According to DFT (PBE), diamond-cubic Ge in Fd-3m (remark: doubtful) has a shear modulus (Hill average) of 42.69 GPa, a Young's modulus (Hill average) of 103.5 GPa, a Poisson's ratio (Hill average) of 0.212, a longitudinal speed of sound in a polycrystal of 4.822 km/s, a transverse speed of sound in a polycrystal of 2.913 km/s and an elastic Debye temperature of 332.5 K. When it is measured, the shear modulus is 54.8 GPa, the Young's modulus is 131.9 GPa (298 K), the Poisson's ratio is 0.278 (cubic), the longitudinal speed of sound is 5400 m/s (low frequency), the transverse speed of sound is 3.18 km/s (298 K, quasi-isotropic) and the Debye temperature is 378 K (diamond cubic, calorimetric, from low-temperature heat capacity).

According to DFT (PBE), a v_O⁰ center in a sheet of CaH2O2 (35-atom cell) (remark: doubtful) has an ionization energy of 4.5 eV.

According to DFT (PBE), a (1 0 0) slab of tetragonal Ti4O5 in I4/m (6.6 Å film) has a work function of 2.3 eV.

According to DFT (PBE), a neutral Ti vacancy in Ti in Fm-3m (27-atom cell, from the pure elements) has a defect formation energy of 1.9 eV. When Ti (P63/mmc) is measured, the vacancy formation energy is 1.27 eV.

According to SCAN, W2MoReS8 in Pmm2 (remark: doubtful: it includes the strain energy of another functional's geometry) has an energy of formation of -0.8 eV/atom.

According to DFT (PBEsol), a (1 0 0) slab of monoclinic WP2 in C2/m (3.7 Å film) has a work function of 4.8 eV.

According to r2SCAN meta-GGA, an In_Si center (site 2 of 2) in rhombohedral ordered Sn0.25Si0.25Ge0.5 in R3m (1 in 8) has a density of states within about 0.4 eV of the Fermi level of 0.105 states/eV per atom.

According to DFT (PBEsol), a (001) film of NiSi (about 8 Å thick) has a work function of 4.5 eV.